Computed values

According to LC-ωPBE-D3(BJ)/SMD//B3LYP-D4 with no outer waters, the reaction [Cu(H2O)6]²⁺ + C2H6O2 ⇌ [Cu(C2H6O2)(H2O)5]²⁺ + H2O in aqueous solution (ligand, in any protonation state: ethylene glycol) (remark: the same calculation in ωB97M-V/SMD missed its lab check; the method's mean absolute error on like measurements is 8.8 log units) has a log10 of the stability constant at 25 °C of 0.3.
At the ωB97M-V/SMD//B3LYP-D4 with 12 explicit outer waters level, the ligand substitution [Y(H2O)8]³⁺ + HO2⁻ → [Y(HO2)(H2O)6]²⁺ + 2 H2O in water (ligand, in any protonation state: peroxide) (remark: this method missed its lab check; the method's mean absolute error on like measurements is 1.8 log units) shows a log10 of the stability constant at 25 °C of 4.9 and a standard Gibbs free energy of reaction at 25 °C of -27.9 kJ/mol.
According to r²SCAN-D4/SMD//B3LYP-D4 with 12 explicit outer waters, the ligand substitution [In(H2O)6]³⁺ + C6H4NO2⁻ → [In(C6H4NO2)(H2O)4]²⁺ + 2 H2O in water (ligand, in any protonation state: picolinate) (remark: the same calculation in ωB97M-V/SMD missed its lab check; the method's mean absolute error on like measurements is 1.9 log units) has a log10 of the stability constant at 25 °C of 9.8.
At the DLPNO-CCSD(T)/CBS//B3LYP-D4 plus ωB97M-V/SMD solvation with no outer waters level, the reaction [Pb(H2O)6]²⁺ + SO4²⁻ ⇌ [Pb(SO4)(H2O)3] + 3 H2O in aqueous solution (ligand, in any protonation state: sulfate) (remark: the same calculation in ωB97M-V/SMD missed its lab check; the method's mean absolute error on like measurements is 9.5 log units) shows a log10 of the stability constant at 25 °C of 13.0.
According to ωB97M-V/SMD//B3LYP-D4 with 12 explicit outer waters, the reaction [Co(H2O)6]²⁺ + CH5N ⇌ [Co(CH5N)(H2O)5]²⁺ + H2O in aqueous solution (ligand, in any protonation state: methylamine) (remark: this method missed its lab check; the method's mean absolute error on like measurements is 1.8 log units) has a log10 of the stability constant at 25 °C of 4.1 and a standard Gibbs free energy of reaction at 25 °C of -23.2 kJ/mol.
At the ωB97M-V/C-PCM//B3LYP-D4 with no outer waters level, the aqueous equilibrium [Cu(H2O)4]⁺ + SO4²⁻ ⇌ [Cu(SO4)(H2O)3]⁻ + H2O (ligand, in any protonation state: sulfate) (remark: the same calculation in ωB97M-V/SMD missed its lab check) shows a log10 of the stability constant at 25 °C of 10.1.
According to ωB97M-V/SMD//B3LYP-D4 with 12 explicit outer waters plus a DLPNO-CCSD(T) correction found without them, the reaction of [Sn(H2O)5]²⁺ with C2H8N2 in water to give [Sn(C2H8N2)(H2O)2]²⁺ and 3 H2O (ligand, in any protonation state: ethylenediamine) (remark: the same calculation in ωB97M-V/SMD missed its lab check; the method's mean absolute error on like measurements is 2.3 log units; a structure keeps a stray imaginary mode) has a log10 of the stability constant at 25 °C of 8.9.
At the r²SCAN-D4/SMD//B3LYP-D4 with no outer waters level, [Ni(H2O)6]²⁺ + C3H5O3⁻ = [Ni(C3H5O3)(H2O)4]⁺ + 2 H2O (aqueous) (ligand, in any protonation state: L-lactate) (remark: the same calculation in ωB97M-V/SMD missed its lab check; the method's mean absolute error on like measurements is 8.8 log units) shows a log10 of the stability constant at 25 °C of 7.1.
According to ωB97M-V/SMD//B3LYP-D4 with 12 explicit outer waters, the reaction of [MnF(H2O)5]⁺ with F⁻ in water to give dissolved [MnF2(H2O)4] and H2O (remark: this method missed its lab check; the method's mean absolute error on like measurements is 1.8 log units) has a log10 of the stability constant at 25 °C of 0.6 and a standard Gibbs free energy of reaction at 25 °C of -3.6 kJ/mol.
At the r²SCAN-D4/SMD//B3LYP-D4 with no outer waters level, the aqueous equilibrium [Ni(H2O)6]²⁺ + C10H12N2O8⁴⁻ ⇌ [Ni(C10H12N2O8)(H2O)]²⁻ + 5 H2O (ligand, in any protonation state: ethylenediaminetetraacetate) (remark: the same calculation in ωB97M-V/SMD missed its lab check; the method's mean absolute error on like measurements is 8.8 log units; a species may have a lower form) shows a log10 of the stability constant at 25 °C of 46.7.
At the LC-ωPBE-D3(BJ)/SMD//B3LYP-D4 with no outer waters level, the aqueous equilibrium [Ga(NH2OH)(H2O)5]³⁺ + NH2OH ⇌ [Ga(NH2OH)2(H2O)4]³⁺ + H2O (ligand, in any protonation state: hydroxylamine) (remark: the same calculation in ωB97M-V/SMD missed its lab check; the method's mean absolute error on like measurements is 8.8 log units) shows a log10 of the stability constant at 25 °C of 5.8.
According to ωB97M-V/C-PCM//B3LYP-D4 with no outer waters, the aqueous equilibrium [Au(H2O)4]³⁺ + NO3⁻ ⇌ [Au(NO3)(H2O)3]²⁺ + H2O (ligand, in any protonation state: nitrate) (remark: the same calculation in ωB97M-V/SMD missed its lab check) has a log10 of the stability constant at 25 °C of 20.6.
At the ωB97M-V/SMD//B3LYP-D4 with 12 explicit outer waters level, the reaction [Mn(H2O)6]²⁺ + C6H5N3 ⇌ [Mn(C6H5N3)(H2O)5]²⁺ + H2O in aqueous solution (ligand, in any protonation state: benzotriazole) (remark: this method missed its lab check; the method's mean absolute error on like measurements is 1.8 log units) shows a log10 of the stability constant at 25 °C of 0.2 and a standard Gibbs free energy of reaction at 25 °C of -1.4 kJ/mol.
According to ωB97M-V/SMD//B3LYP-D4 with no outer waters, the aqueous equilibrium [Y(H2O)8]³⁺ + Cl⁻ ⇌ [YCl(H2O)7]²⁺ + H2O (remark: this method missed its lab check; the method's mean absolute error on like measurements is 8.1 log units) has a log10 of the stability constant at 25 °C of 5.7 and a standard Gibbs free energy of reaction at 25 °C of -32.7 kJ/mol.
According to ωB97M-V/SMD//B3LYP-D4 with 12 explicit outer waters, the aqueous-phase conversion of [Ga(H2O)6]³⁺ to [Ga(C2H2O2S)(H2O)4]⁺ by uptake of C2H2O2S²⁻ and loss of 2 H2O (ligand, in any protonation state: thioglycolate) (remark: this method missed its lab check; the method's mean absolute error on like measurements is 1.8 log units) has a log10 of the stability constant at 25 °C of 14.4 and a standard Gibbs free energy of reaction at 25 °C of -82.3 kJ/mol.
At the r²SCAN-D4/SMD//B3LYP-D4 with 12 explicit outer waters level, the aqueous equilibrium [Fe(H2O)6]²⁺ + F⁻ ⇌ [FeF(H2O)5]⁺ + H2O (remark: the same calculation in ωB97M-V/SMD missed its lab check; the method's mean absolute error on like measurements is 1.9 log units) shows a log10 of the stability constant at 25 °C of 4.5.